Computed values

[DFT (r2SCAN)] Mg₃MoO₆ (space group R3), Li replacing Mg (Li_Mg) (site 1 of 3), 1 in every 21 substituted: unit-cell parameter a = 5.120 Å, lattice parameter c = 13.82 Å, average distance from the dopant site to its 6 nearest neighbors = 2.182 Å, per-atom volume change ΔV/V0 = -0.032 %
[r2SCAN+SOC] AuS₂ScSeSn (space group Cmcm), (010) surface plane, 14.0-Å-thick slab (remark: doubtful: it includes the strain energy of another functional's geometry): γ_surf = 0.3 J/m²
[hybrid DFT (HSE06)] C₂MoTa₂V (space group P3m1), W replacing vanadium (W_V), 1 in every 4 substituted: substitution energy = 0.7 eV
[r2SCAN+D3(BJ)] Hf₅Zn (space group P4/mmm), (110) surface plane, 8.9-Å-thick slab: workfunction = 4.1 eV